Calculated properties

harmonic transition-state theory on optB88-vdW//rev-vdW-DF2 predicts that MoOCl4* → MoOCl3* + Cl* on Mo(321) already carrying 5.4 × 10¹⁴ Si adatoms/cm² (cell cross-section 1.11 nm^2) (remark: the same calculation in rev-vdW-DF2 missed its lab check on clean surfaces' barriers; it may split as it lands; may be too fast, as any rise to the separated fragments isn't counted; further bonds break past the saddle) has a base-10 logarithm of the forward reaction rate constant in s⁻¹ at 200 °C of 11.1, a base-10 logarithm of the forward reaction rate constant in s⁻¹ at 300 °C of 11.4 and a base-10 logarithm of the forward reaction rate constant in s⁻¹ at 400 °C of 11.6.
harmonic transition-state theory on RPBE//rev-vdW-DF2 predicts that the reaction IrO(hfac)* → Ir(hfac)* + O* on the iridium (100) surface (hfac: hexafluoroacetylacetonate) (remark: the barrier may be far too high, as the path may not begin at the reactant's lowest pose) has a base-10 logarithm of the forward reaction rate constant in s⁻¹ at 200 °C of 3.9, a base-10 logarithm of the forward reaction rate constant in s⁻¹ at 300 °C of 5.4, a base-10 logarithm of the forward reaction rate constant in s⁻¹ at 400 °C of 6.5 and a log₁₀(k_−1/s⁻¹), reverse step, per site with θ = 1 for each reacting adsorbate, T = 300 °C of 5.6.
harmonic transition-state theory on RPBE//rev-vdW-DF2 predicts that the reaction Ni(iPr-amd)2* → Ni(iPr-amd)* + iPr-amd* on Al/Ni-terminated NiAl(110) precovered with 3.0 C2H5 per nm² (1.64 nm² cell, iPr-amd: N,N'-diisopropylacetamidinate) (remark: the surface itself rearranges; DFT didn't follow the whole path; may be too fast, as any rise to the separated fragments isn't counted; the reactant is unbound in this method, so this means little) has a base-10 logarithm of the forward reaction rate constant in s⁻¹ at 200 °C of 10.5, a base-10 logarithm of the forward reaction rate constant in s⁻¹ at 300 °C of 10.9 and a base-10 logarithm of the forward reaction rate constant in s⁻¹ at 400 °C of 11.3.
harmonic transition-state theory on RPBE//rev-vdW-DF2 predicts that the reaction AlI3* → AlI2* + I* on Al-terminated γ-TiAl(110) precovered with 8.8 CH3 per nm² (cell cross-section 1.37 nm^2) (remark: the surface itself rearranges; an adsorbed state may be short-lived; it may split as it lands; the layer has a lower arrangement that the search missed; the barrier may be too high, as the path starts above the reactants' lowest state; the saddle has no imaginary mode on a rigid slab; the search may have missed a lower arrangement of the layer; may include a further rebuilding of the surface; the layer is metastable; may be too fast, as any rise to the separated fragments isn't counted; the reactant is unbound in this method, so this means little) has a base-10 logarithm of the forward reaction rate constant in s⁻¹ at 200 °C of -0.6, a base-10 logarithm of the forward reaction rate constant in s⁻¹ at 300 °C of 1.6 and a base-10 logarithm of the forward reaction rate constant in s⁻¹ at 400 °C of 3.1.
harmonic transition-state theory on r2SCAN+rVV10//rev-vdW-DF2 gives the reaction Ru(CH2CHCHCH2)(PhEt)* → Ru(cyclo[C(CHCH3)CHCHCHCHCH])(CH2CHCHCH2)* + H* on Ru(0001) precovered with 3.8 NH per nm² (1.59 nm² cell, PhEt: ethylbenzene) (remark: the same calculation in rev-vdW-DF2 missed its lab check on clean surfaces' barriers; a bond is so stretched that an adsorbate may be little more than its pieces; may be too fast, as any rise to the separated fragments isn't counted) a base-10 logarithm of the forward reaction rate constant in s⁻¹ at 200 °C of 9.7, a base-10 logarithm of the forward reaction rate constant in s⁻¹ at 300 °C of 10.1 and a base-10 logarithm of the forward reaction rate constant in s⁻¹ at 400 °C of 10.4.
harmonic transition-state theory on r2SCAN+rVV10//rev-vdW-DF2 gives the reaction CH3OH* → CH2OH* + H* on Al/Cu-terminated θ-CuAl2(101) (remark: the same calculation in rev-vdW-DF2 missed its lab check on barriers) a base-10 logarithm of the forward reaction rate constant in s⁻¹ at 200 °C of -3.6, a base-10 logarithm of the forward reaction rate constant in s⁻¹ at 300 °C of -0.8, a base-10 logarithm of the forward reaction rate constant in s⁻¹ at 400 °C of 1.1, a log₁₀(k_−1/s⁻¹), reverse step, per site with θ = 1 for each reacting adsorbate, T = 300 °C of 0.3 and a log10 of the reaction probability per incident gas molecule at 300 °C of -10.0.
harmonic transition-state theory on r2SCAN+rVV10//rev-vdW-DF2 predicts that the reaction iPr-amd* → CH3CH(CH3)NC(CH3)NC(CH3)CH3* + H* on Al-terminated Ni2Al3(10-11) (iPr-amd: N,N'-diisopropylacetamidinate) (remark: the same calculation in rev-vdW-DF2 missed its lab check on barriers) has a base-10 logarithm of the forward reaction rate constant in s⁻¹ at 200 °C of 2.1, a base-10 logarithm of the forward reaction rate constant in s⁻¹ at 300 °C of 3.8, a base-10 logarithm of the forward reaction rate constant in s⁻¹ at 400 °C of 4.9 and a log₁₀(k_−1/s⁻¹), reverse step, per site with θ = 1 for each reacting adsorbate, T = 300 °C of 1.8.
harmonic transition-state theory on rev-vdW-DF2 predicts that CH2OH* → CH2* + OH* on aluminum-terminated D0₂₃-phase ZrAl3(110) (remark: this method missed its lab check on barriers) has a base-10 logarithm of the forward reaction rate constant in s⁻¹ at 200 °C of 6.5, a base-10 logarithm of the forward reaction rate constant in s⁻¹ at 300 °C of 7.8, a base-10 logarithm of the forward reaction rate constant in s⁻¹ at 400 °C of 8.7 and a log₁₀(k_−1/s⁻¹), reverse step, per site with θ = 1 for each reacting adsorbate, T = 300 °C of -9.1.
harmonic transition-state theory on optB88-vdW//rev-vdW-DF2 predicts that the elementary step *CH3I → *CH3 + *I on tetragonal-phase MoSi2(110) with mixed Mo/Si termination (remark: the same calculation in rev-vdW-DF2 missed its lab check on barriers) has a base-10 logarithm of the forward reaction rate constant in s⁻¹ at 200 °C of 6.3, a base-10 logarithm of the forward reaction rate constant in s⁻¹ at 300 °C of 7.4, a base-10 logarithm of the forward reaction rate constant in s⁻¹ at 400 °C of 8.2, a log₁₀(k_−1/s⁻¹), reverse step, per site with θ = 1 for each reacting adsorbate, T = 300 °C of -0.7 and a log10 of the reaction probability per incident gas molecule at 300 °C of -0.1.
harmonic transition-state theory on rev-vdW-DF2 predicts that the step SiF2CH3* → CH3* + SiF2* on the (131) surface of C54-TiSi2 (a < b < c) with Si/Ti termination (remark: this method missed its lab check on barriers) has a base-10 logarithm of the forward reaction rate constant in s⁻¹ at 200 °C of 5.8, a base-10 logarithm of the forward reaction rate constant in s⁻¹ at 300 °C of 7.1, a base-10 logarithm of the forward reaction rate constant in s⁻¹ at 400 °C of 8.0 and a log₁₀(k_−1/s⁻¹), reverse step, per site with θ = 1 for each reacting adsorbate, T = 300 °C of 9.1.
harmonic transition-state theory on RPBE//rev-vdW-DF2 gives the reaction RuCl2(CO)3* → RuCl2(CO)2* + CO* on Ru/Si-terminated CsCl-type RuSi(110) precovered with 3.1 N(CH3)2 per nm² (cell cross-section 0.97 nm^2) (remark: the surface itself rearranges; the layer rearranges into a higher form than its reference, and a lower one may exist; may be too fast, as any rise to the separated fragments isn't counted; further bonds break past the saddle) a base-10 logarithm of the forward reaction rate constant in s⁻¹ at 200 °C of 7.9, a base-10 logarithm of the forward reaction rate constant in s⁻¹ at 300 °C of 8.7, a base-10 logarithm of the forward reaction rate constant in s⁻¹ at 400 °C of 9.3 and a log10 γ (reaction probability per gas-phase collision with the surface, no blocking by the layer, 300 °C) of -10.1.
harmonic transition-state theory on RPBE//rev-vdW-DF2 gives the reaction SiHCl3* → SiCl3* + H* on Si-terminated PtSi(011) (axes b < a < c) precovered with 15.8 Si per nm² (cell cross-section 1.58 nm^2) (remark: the saddle has no imaginary mode on a rigid slab; the search may have missed a lower arrangement of the layer; may be too fast, as any rise to the separated fragments isn't counted; the reactant is unbound in this method, so this means little) a base-10 logarithm of the forward reaction rate constant in s⁻¹ at 200 °C of 0.8, a base-10 logarithm of the forward reaction rate constant in s⁻¹ at 300 °C of 2.7 and a base-10 logarithm of the forward reaction rate constant in s⁻¹ at 400 °C of 4.0.
harmonic transition-state theory on optB88-vdW//rev-vdW-DF2 gives MoOCl3* → MoCl3* + O* on the Si-terminated Mo5Si3(110) surface (remark: the same calculation in rev-vdW-DF2 missed its lab check on barriers; a bond is so stretched that an adsorbate may be little more than its pieces; the barrier may be far too high, as the path may not begin at the reactant's lowest pose) a base-10 logarithm of the forward reaction rate constant in s⁻¹ at 200 °C of 5.4, a base-10 logarithm of the forward reaction rate constant in s⁻¹ at 300 °C of 6.7 and a base-10 logarithm of the forward reaction rate constant in s⁻¹ at 400 °C of 7.6.
harmonic transition-state theory on RPBE//rev-vdW-DF2 predicts that the decomposition of surface-bound CH4 to surface-bound CH3 and hydrogen adatom on Rh(100) (remark: the reactant is unbound in this method, so this means little) has a base-10 logarithm of the forward reaction rate constant in s⁻¹ at 200 °C of 4.3, a base-10 logarithm of the forward reaction rate constant in s⁻¹ at 300 °C of 5.4 and a base-10 logarithm of the forward reaction rate constant in s⁻¹ at 400 °C of 6.3.
harmonic transition-state theory on rev-vdW-DF2 predicts that the reaction SiN(C(CH3)(NCH3))(CH3)* → Me-amd* + Si* on Ni/Si-terminated NiSi(010) (axes b < a < c) (Me-amd: N,N'-dimethylacetamidinate) (remark: this method missed its lab check on barriers) has a base-10 logarithm of the forward reaction rate constant in s⁻¹ at 200 °C of 8.2, a base-10 logarithm of the forward reaction rate constant in s⁻¹ at 300 °C of 9.0, a base-10 logarithm of the forward reaction rate constant in s⁻¹ at 400 °C of 9.5 and a log₁₀(k_−1/s⁻¹), reverse step, per site with θ = 1 for each reacting adsorbate, T = 300 °C of 5.0.
harmonic transition-state theory on optB88-vdW//rev-vdW-DF2 gives the reaction Si3H8* → SiH3SiH2SiH2* + H* on Si-terminated IrSi(011) (axes b < a < c) precovered with 5.1 F per nm² (cell cross-section 1.57 nm^2) (remark: the same calculation in rev-vdW-DF2 missed its lab check on clean surfaces' barriers; an adsorbed state may be short-lived; it may split as it lands) a base-10 logarithm of the forward reaction rate constant in s⁻¹ at 200 °C of 10.1, a base-10 logarithm of the forward reaction rate constant in s⁻¹ at 300 °C of 10.5 and a base-10 logarithm of the forward reaction rate constant in s⁻¹ at 400 °C of 10.8.
harmonic transition-state theory on rev-vdW-DF2 predicts that the splitting of adsorbed MoOCl4 into adsorbed MoCl4 and one oxygen adatom on Si-terminated Mo3Si(110) with silicon predeposited at an areal density of 8.9 atoms/nm² (cell cross-section 1.35 nm^2) (remark: this method missed its lab check on clean surfaces' barriers; an adsorbed state may be short-lived; it may split as it lands; the surface itself rearranges; only an estimate, as no saddle converged; may be too fast, as any rise to the separated fragments isn't counted) has a base-10 logarithm of the forward reaction rate constant in s⁻¹ at 200 °C of -0.7, a base-10 logarithm of the forward reaction rate constant in s⁻¹ at 300 °C of 1.8 and a base-10 logarithm of the forward reaction rate constant in s⁻¹ at 400 °C of 3.5.
harmonic transition-state theory on optB88-vdW//rev-vdW-DF2 gives the reaction TiF4* + SiCl3* → TiF3* + SiCl3F* on Si/Ti-terminated Ti5Si3(0001) (remark: the same calculation in rev-vdW-DF2 missed its lab check on barriers; the program warned about an electronic state; the barrier may be too low, as DFT didn't follow the whole path; a much lower path may exist) a log10 of the site-normalized forward rate constant in s⁻¹ at unit coverages, 200 °C of -3.4, a log10 of the site-normalized forward rate constant in s⁻¹ at unit coverages, 300 °C of -0.5, a log10 of the site-normalized forward rate constant in s⁻¹ at unit coverages, 400 °C of 1.5 and a log₁₀(k_−1/s⁻¹), reverse step, per site with θ = 1 for each reacting adsorbate, T = 300 °C of 3.6.
harmonic transition-state theory on optB88-vdW//rev-vdW-DF2 predicts that Ta(CH3)2(NH)Cl2* → Ta(CH3)2NCl2* + H* on the N-terminated ε-TaN(10-11) surface (remark: the same calculation in rev-vdW-DF2 missed its lab check on barriers; the barrier may be far too high, as the path may not begin at the reactant's lowest pose) has a base-10 logarithm of the forward reaction rate constant in s⁻¹ at 200 °C of 6.0, a base-10 logarithm of the forward reaction rate constant in s⁻¹ at 300 °C of 7.5 and a base-10 logarithm of the forward reaction rate constant in s⁻¹ at 400 °C of 8.5.
harmonic transition-state theory on rev-vdW-DF2 predicts that the reaction H2* → 2 H* on Si-precovered (13.0 nm⁻²), Si-terminated NiSi2(111) (cell cross-section 1.15 nm^2) (remark: this method missed its lab check on clean surfaces' barriers; the surface itself rearranges) has a base-10 logarithm of the forward reaction rate constant in s⁻¹ at 200 °C of 4.3, a base-10 logarithm of the forward reaction rate constant in s⁻¹ at 300 °C of 5.3, a base-10 logarithm of the forward reaction rate constant in s⁻¹ at 400 °C of 6.0, a log₁₀(k_−1/s⁻¹), reverse step, per site with θ = 1 for each reacting adsorbate, T = 300 °C of 3.5 and a log10 of the reaction probability per incident gas molecule at 300 °C of -6.4.
harmonic transition-state theory on optB88-vdW//rev-vdW-DF2 gives the surface reaction CH2NH_ads → CH2_ads + NH_ads at the Al/Ru-terminated (110) surface of RuAl (remark: the same calculation in rev-vdW-DF2 missed its lab check on barriers) a base-10 logarithm of the forward reaction rate constant in s⁻¹ at 200 °C of 2.1, a base-10 logarithm of the forward reaction rate constant in s⁻¹ at 300 °C of 4.1, a base-10 logarithm of the forward reaction rate constant in s⁻¹ at 400 °C of 5.5, a log₁₀(k_−1/s⁻¹), reverse step, per site with θ = 1 for each reacting adsorbate, T = 300 °C of -0.8 and a log10 of the reaction probability per incident gas molecule at 300 °C of 0.0.
harmonic transition-state theory on r2SCAN+rVV10//rev-vdW-DF2 predicts that the reaction SiBr3CH3* → SiBr3* + CH3* on Si-terminated ZrSi2(021) (axes c < a < b) (remark: the same calculation in rev-vdW-DF2 missed its lab check on barriers; only an estimate, as no saddle converged; further bonds break past the saddle) has a base-10 logarithm of the forward reaction rate constant in s⁻¹ at 200 °C of -0.6, a base-10 logarithm of the forward reaction rate constant in s⁻¹ at 300 °C of 1.7, a base-10 logarithm of the forward reaction rate constant in s⁻¹ at 400 °C of 3.3, a log₁₀(k_−1/s⁻¹), reverse step, per site with θ = 1 for each reacting adsorbate, T = 300 °C of -9.9 and a log10 of the reaction probability per incident gas molecule at 300 °C of -11.1.
harmonic transition-state theory on RPBE//rev-vdW-DF2 predicts that the reaction Sc(CH3C(O)CHC(CH2)O)(acac)2* → Sc(acac)2* + CH3C(O)CHC(CH2)O* on Sc/Si-terminated ScSi(010) (axes c < a < b) (acac: acetylacetonate) (remark: the saddle has no imaginary mode on a rigid slab) has a base-10 logarithm of the forward reaction rate constant in s⁻¹ at 200 °C of 6.3, a base-10 logarithm of the forward reaction rate constant in s⁻¹ at 300 °C of 7.4, a base-10 logarithm of the forward reaction rate constant in s⁻¹ at 400 °C of 8.2 and a log₁₀(k_−1/s⁻¹), reverse step, per site with θ = 1 for each reacting adsorbate, T = 300 °C of -0.8.
harmonic transition-state theory on r2SCAN+rVV10//rev-vdW-DF2 predicts that the reaction CoCp(CO)2* → CoCp(CO)* + CO* on Co/Si-terminated CoSi(100) precovered with 20.5 Co per nm² (cell cross-section 1.56 nm^2) (remark: the same calculation in rev-vdW-DF2 missed its lab check on clean surfaces' barriers; the energy of spin polarization is rev-vdW-DF2's; a pose with a barely broken bond is lower; an adsorbate's ring lies on the surface, and has nearly left its metal; an adsorbed state may be short-lived; it may split as it lands; no saddle was found on the path; the slab's lower magnetic state isn't used; may be too fast, as any rise to the separated fragments isn't counted) has a base-10 logarithm of the forward reaction rate constant in s⁻¹ at 200 °C of 13.0, a base-10 logarithm of the forward reaction rate constant in s⁻¹ at 300 °C of 13.1 and a base-10 logarithm of the forward reaction rate constant in s⁻¹ at 400 °C of 13.1.
harmonic transition-state theory on RPBE//rev-vdW-DF2 predicts that the splitting of adsorbed SiH3Cl into adsorbed SiH2Cl and one hydrogen adatom on Si-terminated NbSi2(10-12) with silicon predeposited at an areal density of 13.7 atoms/nm² (cell cross-section 1.53 nm^2) (remark: the layer has a lower arrangement that the search missed; the reactant is unbound in this method, so this means little) has a base-10 logarithm of the forward reaction rate constant in s⁻¹ at 200 °C of 5.4, a base-10 logarithm of the forward reaction rate constant in s⁻¹ at 300 °C of 6.4 and a base-10 logarithm of the forward reaction rate constant in s⁻¹ at 400 °C of 7.1.
harmonic transition-state theory on RPBE//rev-vdW-DF2 predicts that the elementary step cyclo[CCHCH2CHCCHCH2CH]* → cyclo[CCCH2CHCCHCH2CH]* + H* on the Pt(111) surface has a base-10 logarithm of the forward reaction rate constant in s⁻¹ at 200 °C of 2.4, a base-10 logarithm of the forward reaction rate constant in s⁻¹ at 300 °C of 4.3, a base-10 logarithm of the forward reaction rate constant in s⁻¹ at 400 °C of 5.7 and a log₁₀(k_−1/s⁻¹), reverse step, per site with θ = 1 for each reacting adsorbate, T = 300 °C of 5.7.
harmonic transition-state theory on RPBE//rev-vdW-DF2 gives the reaction Al(CH3)2Cl* → Al(CH3)2* + Cl* on Al/Sc-terminated Al3Sc(111) precovered with 5.2 I per nm² (1.16 nm² cell) (remark: the layer rearranges into a higher form than its reference, and a lower one may exist; the saddle has no imaginary mode on a rigid slab; may be too fast, as any rise to the separated fragments isn't counted; the reactant is unbound in this method, so this means little) a base-10 logarithm of the forward reaction rate constant in s⁻¹ at 200 °C of 7.8, a base-10 logarithm of the forward reaction rate constant in s⁻¹ at 300 °C of 8.6 and a base-10 logarithm of the forward reaction rate constant in s⁻¹ at 400 °C of 9.2.